Simulation summary

cubic red copper oxide (space group #224), N interstitial, ground-state configuration along the migration path by DFT-r2SCAN (remark: a rival form or path lies close; not checked against measurements) => defect relaxation volume in charge state +1 at E<sub>F</sub> = E<sub>VBM</sub> 1.9 Å3, relaxation volume ΔV<sub>rel</sub> of the +1 charge state, Fermi energy at the conduction band edge 4.8 Å3
tetragonal iridium(IV) oxide (space group #136), Cl bound to the Ir vacancy, Cl coordinated by 4 O by DFT-r2SCAN (remark: rough, from a coarse k-mesh) => relaxation volume ΔV<sub>rel</sub> 5.5 Å3
TiB2 (space group P6/mmm), N trapped at a vacancy of Ti, N next to 2 B by DFT-r2SCAN (remark: rough, from a coarse k-mesh) => relaxation volume ΔV<sub>rel</sub> 2.2 Å3
sapphire (aluminum(III) oxide), defect pair of N incorporated on the O sublattice and Si incorporated on the Al sublattice, lowest-energy structure taken separately for each charge by DD-r2SCAN (remark: not checked against measurements) => defect relaxation volume in charge state -2 at E<sub>F</sub> = E<sub>VBM</sub> 12.1 Å3, relaxation volume ΔV<sub>rel</sub> of the -2 charge state, Fermi energy at the conduction band edge -4.0 Å3, gradient of formation energy against tensile biaxial strain, (001) plane, charge -2, p-type limit (E<sub>F</sub> at VBM) -557 meV/%, dE_f/dε for uniaxial stress ∥ [100] (ε > 0 in tension, q = -2, E<sub>F</sub> = E<sub>VBM</sub>, min. over orientations) -207 meV/%, max. dE_f/dε over orientations (uniaxial stress ∥ [100], tensile ε > 0, q = -2, E<sub>F</sub> = E<sub>VBM</sub>) -184 meV/%
diamond cubic elemental silicon (space group #227), defect pair of substitutional Au and substitutional C, lowest-energy structure taken separately for each charge by DFT-r2SCAN => relaxation volume ΔV<sub>rel</sub> of the 0 charge state -21.8 Å3, lower bound over defect orientations of the formation energy change per unit tensile biaxial strain in the (001) plane, defect charge 0 140 meV/%, max. slope of formation energy vs. (001) biaxial tensile strain across orientational variants of the defect, charge 0 222 meV/%, rate of change of the formation energy with uniaxial-stress tensile strain along [110], q = 0, lowest value over orientations 21 meV/%, rate of change of the formation energy with uniaxial-stress tensile strain along [110], q = 0, highest value over orientations 183 meV/%
cubic Y2O3 (space group Ia-3), Ca on Y's site next to F on O's site, in its lowest form at each charge by DFT-r2SCAN (remark: not checked against measurements) => relaxation volume ΔV<sub>rel</sub> of the 0 charge state 2.3 Å3, lower bound over defect orientations of the formation energy change per unit tensile biaxial strain in the (001) plane, defect charge 0 -29 meV/%, max. slope of formation energy vs. (001) biaxial tensile strain across orientational variants of the defect, charge 0 -14 meV/%, rate of change of the formation energy with uniaxial-stress tensile strain along [110], q = 0, lowest value over orientations -13 meV/%, rate of change of the formation energy with uniaxial-stress tensile strain along [110], q = 0, highest value over orientations -3 meV/%
orthorhombic zirconium disilicide (space group #63), O diffusing interstitially, at the highest-energy saddle point for 3D diffusion, O coordinated by 1 Si and 2 Zr by DFT-r2SCAN (remark: rough, from a coarse k-mesh) => relaxation volume ΔV<sub>rel</sub> 14.7 Å3
cubic boron monoarsenide (space group #216), Ga solute atom at an B lattice site, coherent TB on (111),, ortho-twin, in the 0 charge state by r2SCAN (VASP) => relaxation volume Ω<sub>rel</sub> in the bulk-like region distant from the fault 15.6 Å3
β-gallium sesquioxide (space group #12), defect pair of Fe incorporated on the Ga sublattice and a H interstitial, lowest-energy structure taken separately for each charge by DFT-HSE06 (remark: not checked against measurements) => defect relaxation volume in charge state +1 at E<sub>F</sub> = E<sub>VBM</sub> 4.6 Å3, relaxation volume ΔV<sub>rel</sub> of the +1 charge state, Fermi energy at the conduction band edge 12.0 Å3
4H-carborundum, defect pair of As incorporated on the Si sublattice and Mg incorporated on the Si sublattice, lowest-energy structure taken separately for each charge by DD-r2SCAN (remark: not checked against measurements) => relaxation volume ΔV<sub>rel</sub> of the 0 charge state 9.3 Å3, strain derivative of the formation energy in charge state 0 under tensile biaxial strain in the (001) plane -240 meV/%, rate of change of the formation energy with uniaxial-stress tensile strain along [100], q = 0, lowest value over orientations -126 meV/%, rate of change of the formation energy with uniaxial-stress tensile strain along [100], q = 0, highest value over orientations -73 meV/%
wurtzite zinc monoxide, defect pair of Ag incorporated on the Zn sublattice and a missing Zn atom, lowest-energy structure taken separately for each charge by HSEsol (remark: not checked against measurements) => relaxation volume ΔV<sub>rel</sub> of the 0 charge state 2.8 Å3, strain derivative of the formation energy in charge state 0 under tensile biaxial strain in the (001) plane -40 meV/%, rate of change of the formation energy with uniaxial-stress tensile strain along [100], q = 0, lowest value over orientations -39 meV/%, rate of change of the formation energy with uniaxial-stress tensile strain along [100], q = 0, highest value over orientations 3 meV/%
HfZrO4 (space group Pc), Ga on Hf's site next to Ta on Hf's site, an ordered alloy, in its lowest form at each charge by DFT-r2SCAN (remark: not checked against measurements) => relaxation volume ΔV<sub>rel</sub> of the 0 charge state -4.0 Å3, strain derivative of the formation energy in charge state 0 under tensile biaxial strain in the (001) plane 54 meV/%, strain derivative of the defect formation energy under uniaxial tension along [100], charge state 0 -17 meV/%
zinc-blende CdTe (space group F-43m), As on Te's site, in its lowest form at each charge by DFT-HSE06 (remark: not checked against measurements) => defect relaxation volume in charge state -1 at E<sub>F</sub> = E<sub>VBM</sub> -15.7 Å3, relaxation volume ΔV<sub>rel</sub> of the -1 charge state, Fermi energy at the conduction band edge -29.5 Å3, gradient of formation energy against tensile biaxial strain, (001) plane, charge -1, p-type limit (E<sub>F</sub> at VBM) 27 meV/%, ∂E<sub>form</sub>/∂ε for [110] uniaxial loading with free lateral relaxation, tensile strain positive, charge -1, Fermi energy at the VBM 13 meV/%
ferroelectric orthorhombic hafnium(IV) oxide, defect pair of N incorporated on the O sublattice and Ta incorporated on the Hf sublattice, lowest-energy structure taken separately for each charge by DD-r2SCAN (remark: not checked against measurements) => defect relaxation volume in charge state +1 at E<sub>F</sub> = E<sub>VBM</sub> -1.9 Å3, relaxation volume ΔV<sub>rel</sub> of the +1 charge state, Fermi energy at the conduction band edge 0.0 Å3
C (space group Fd-3m), O on C's site next to a vacancy of C, in its lowest form at each charge by DFT-HSE06 => relaxation volume ΔV<sub>rel</sub> of the 0 charge state 0.5 Å3, strain derivative of the formation energy in charge state 0 under tensile biaxial strain in the (001) plane -25 meV/%, rate of change of the formation energy with uniaxial-stress tensile strain along [110], q = 0, lowest value over orientations -40 meV/%, rate of change of the formation energy with uniaxial-stress tensile strain along [110], q = 0, highest value over orientations 16 meV/%
zincblende gallium monoarsenide, defect pair of Cu incorporated on the Ga sublattice and Sn incorporated on the Ga sublattice, lowest-energy structure taken separately for each charge by DD-r2SCAN => relaxation volume ΔV<sub>rel</sub> of the 0 charge state 6.0 Å3, lower bound over defect orientations of the formation energy change per unit tensile biaxial strain in the (001) plane, defect charge 0 -69 meV/%, max. slope of formation energy vs. (001) biaxial tensile strain across orientational variants of the defect, charge 0 -3 meV/%, rate of change of the formation energy with uniaxial-stress tensile strain along [110], q = 0, lowest value over orientations -40 meV/%, rate of change of the formation energy with uniaxial-stress tensile strain along [110], q = 0, highest value over orientations 26 meV/%
cubic Sc2O3 (space group Ia-3), interstitial Cu, in the lowest form on its migration path by DFT-PBEsol (remark: a rival form or path lies close; not checked against measurements) => defect relaxation volume in charge state +2 at E<sub>F</sub> = E<sub>VBM</sub> 8.6 Å3, relaxation volume ΔV<sub>rel</sub> of the +2 charge state, Fermi energy at the conduction band edge 10.6 Å3
monoclinic ZrO2 (space group P21/c), Ta on Zr's site next to Y on Zr's site, in its lowest form at each charge by DFT-HSE06 (remark: not checked against measurements) => defect relaxation volume in charge state +1 at E<sub>F</sub> = E<sub>VBM</sub> 3.1 Å3, relaxation volume ΔV<sub>rel</sub> of the +1 charge state, Fermi energy at the conduction band edge 2.5 Å3
wurtzite gallium mononitride (space group #186), defect pair of O incorporated on the N sublattice and Zn incorporated on the Ga sublattice, lowest-energy structure taken separately for each charge by DFT-HSE06 (remark: not checked against measurements) => relaxation volume ΔV<sub>rel</sub> of the 0 charge state 1.7 Å3, strain derivative of the formation energy in charge state 0 under tensile biaxial strain in the (001) plane -38 meV/%, rate of change of the formation energy with uniaxial-stress tensile strain along [100], q = 0, lowest value over orientations -14 meV/%, rate of change of the formation energy with uniaxial-stress tensile strain along [100], q = 0, highest value over orientations -10 meV/%
low quartz (silicon(IV) oxide), defect pair of Ge incorporated on the Si sublattice and a H interstitial, lowest-energy structure taken separately for each charge by DD-r2SCAN (remark: not checked against measurements) => defect relaxation volume in charge state -1 at E<sub>F</sub> = E<sub>VBM</sub> 38.0 Å3, relaxation volume ΔV<sub>rel</sub> of the -1 charge state, Fermi energy at the conduction band edge 17.4 Å3, gradient of formation energy against tensile biaxial strain, (001) plane, charge -1, p-type limit (E<sub>F</sub> at VBM) -184 meV/%, dE_f/dε for uniaxial stress ∥ [100] (ε > 0 in tension, q = -1, E<sub>F</sub> = E<sub>VBM</sub>, min. over orientations) -105 meV/%, max. dE_f/dε over orientations (uniaxial stress ∥ [100], tensile ε > 0, q = -1, E<sub>F</sub> = E<sub>VBM</sub>) -36 meV/%
wurtzite aluminium nitride, defect pair of B incorporated on the Al sublattice and Zr incorporated on the Al sublattice, lowest-energy structure taken separately for each charge by DD-r2SCAN (remark: not checked against measurements) => defect relaxation volume in charge state +1 at E<sub>F</sub> = E<sub>VBM</sub> -1.8 Å3, relaxation volume ΔV<sub>rel</sub> of the +1 charge state, Fermi energy at the conduction band edge 5.2 Å3, gradient of formation energy against tensile biaxial strain, (001) plane, charge +1, p-type limit (E<sub>F</sub> at VBM) 77 meV/%, dE_f/dε for uniaxial stress ∥ [100] (ε > 0 in tension, q = +1, E<sub>F</sub> = E<sub>VBM</sub>, min. over orientations) 14 meV/%, max. dE_f/dε over orientations (uniaxial stress ∥ [100], tensile ε > 0, q = +1, E<sub>F</sub> = E<sub>VBM</sub>) 34 meV/%
bcc elemental iron, substitutional Re by RPBE (remark: this method missed its lab check) => relaxation volume ΔV<sub>rel</sub> 5.7 Å3, strain derivative of the formation energy under tensile biaxial strain in the (110) plane -70 meV/%, formation energy change per unit tensile strain under [100] uniaxial stress -19 meV/%
alpha-calcium difluoride, Ni interstitial, ground-state configuration along the migration path by DFT-r2SCAN (remark: a rival form or path lies close; not checked against measurements) => defect relaxation volume in charge state +2 at E<sub>F</sub> = E<sub>VBM</sub> 18.6 Å3, relaxation volume ΔV<sub>rel</sub> of the +2 charge state, Fermi energy at the conduction band edge 40.1 Å3
c-boron nitride, Mg incorporated on the B sublattice, lowest-energy structure taken separately for each charge by DFT-HSE06 (remark: not checked against measurements) => defect relaxation volume in charge state +1 at E<sub>F</sub> = E<sub>VBM</sub> 10.0 Å3, relaxation volume ΔV<sub>rel</sub> of the +1 charge state, Fermi energy at the conduction band edge 10.5 Å3, min. slope of formation energy vs. (001) biaxial tensile strain across orientational variants of the defect, q = +1, E<sub>F</sub> = VBM -421 meV/%, biaxial strain coefficient of the defect formation energy ((001) plane, tensile positive), highest value over all orientations, charge state +1, Fermi energy at the valence-band edge -377 meV/%, dE_f/dε for uniaxial stress ∥ [110] (ε > 0 in tension, q = +1, E<sub>F</sub> = E<sub>VBM</sub>, min. over orientations) -234 meV/%, max. dE_f/dε over orientations (uniaxial stress ∥ [110], tensile ε > 0, q = +1, E<sub>F</sub> = E<sub>VBM</sub>) -191 meV/%
MgO (space group Fm-3m), interstitial Ni, in the lowest form on its migration path by DFT-r2SCAN (remark: a rival form or path lies close; not checked against measurements) => defect relaxation volume in charge state +2 at E<sub>F</sub> = E<sub>VBM</sub> 23.6 Å3, relaxation volume ΔV<sub>rel</sub> of the +2 charge state, Fermi energy at the conduction band edge 43.2 Å3
sinoite (disilicon dinitride oxide), defect pair of a N antisite on the O site and an O antisite on the N site, lowest-energy structure taken separately for each charge by DFT-HSE06 (remark: not checked against measurements) => defect relaxation volume in charge state -2 at E<sub>F</sub> = E<sub>VBM</sub> 1.1 Å3, relaxation volume ΔV<sub>rel</sub> of the -2 charge state, Fermi energy at the conduction band edge -17.4 Å3, gradient of formation energy against tensile biaxial strain, (001) plane, charge -2, p-type limit (E<sub>F</sub> at VBM) 64 meV/%, ∂E<sub>form</sub>/∂ε for [100] uniaxial loading with free lateral relaxation, tensile strain positive, charge -2, Fermi energy at the VBM 49 meV/%
α-quartz germanium(IV) oxide, defect pair of P incorporated on the Ge sublattice and a missing Ge atom, lowest-energy structure taken separately for each charge by DFT-HSE06 (remark: depends on the cell's size; not checked against measurements) => defect relaxation volume in charge state -1 at E<sub>F</sub> = E<sub>VBM</sub> -40.4 Å3, relaxation volume ΔV<sub>rel</sub> of the -1 charge state, Fermi energy at the conduction band edge -49.3 Å3, gradient of formation energy against tensile biaxial strain, (001) plane, charge -1, p-type limit (E<sub>F</sub> at VBM) 186 meV/%, dE_f/dε for uniaxial stress ∥ [100] (ε > 0 in tension, q = -1, E<sub>F</sub> = E<sub>VBM</sub>, min. over orientations) -47 meV/%, max. dE_f/dε over orientations (uniaxial stress ∥ [100], tensile ε > 0, q = -1, E<sub>F</sub> = E<sub>VBM</sub>) 175 meV/%
zincblende gallium monophosphide, defect pair of Cd incorporated on the Ga sublattice and Te incorporated on the P sublattice, lowest-energy structure taken separately for each charge by DD-r2SCAN (remark: not checked against measurements) => relaxation volume ΔV<sub>rel</sub> of the 0 charge state 23.4 Å3, strain derivative of the formation energy in charge state 0 under tensile biaxial strain in the (001) plane -152 meV/%, rate of change of the formation energy with uniaxial-stress tensile strain along [110], q = 0, lowest value over orientations -83 meV/%, rate of change of the formation energy with uniaxial-stress tensile strain along [110], q = 0, highest value over orientations -66 meV/%
cubic cobalt monosilicide (space group #198), B diffusing interstitially, highest-lying saddle configuration for diffusion in 3D, boron neighboured by 3 Co and 1 Si, host silicon dislodged from lattice sites by DFT-r2SCAN (remark: rough, from a coarse k-mesh) => relaxation volume ΔV<sub>rel</sub> 12.3 Å3
rhombohedral Al<sub>5</sub>Mo (space group #167), reconfigured defect derived from C substituting for Mo by DFT-r2SCAN (remark: a host atom left its site as it relaxed; another form has nearly the same energy) => ΔV<sub>rel</sub>, 192-site supercell 6.3 Å3, separation between the defect atom and its nearest Al neighbour 1.99 Å, distance between the C defect atom and the centre of its original site 1.70 Å
diamond-cubic germanium (space group #227), substitutional Bi, lowest-energy structure taken separately for each charge by DFT-r2SCAN => defect relaxation volume in charge state +1 at E<sub>F</sub> = E<sub>VBM</sub> 18.0 Å3, relaxation volume ΔV<sub>rel</sub> of the +1 charge state, Fermi energy at the conduction band edge 25.5 Å3, gradient of formation energy against tensile biaxial strain, (001) plane, charge +1, p-type limit (E<sub>F</sub> at VBM) -105 meV/%, ∂E<sub>form</sub>/∂ε for [110] uniaxial loading with free lateral relaxation, tensile strain positive, charge +1, Fermi energy at the VBM -52 meV/%
orthorhombic platinum monosilicide (space group #62), Cl interstitial, displacing one Pt atom from its lattice site by DFT-PBEsol (remark: the crystal distorts easily, so it may depend on the cell; may depend on the cell's size) => ΔV<sub>rel</sub>, 192-site supercell 29.6 Å3, separation between the defect atom and its nearest Si neighbour 2.13 Å, Bader charge of the Cl defect atom -0.69 e